Computed values

Formula & Space group & Case & Functional & Result \\
\hline
La4Sc4Ge4CN & Cmmm & +1.6% uniaxial strain along [100] & PET-OMat-S (machine-learned potential) & V/N 23.0 A^3/atom \\
Ge4 Pd1 & No. 68 & - & DFT-r2SCAN & enthalpy of formation 0.07 eV per atom \\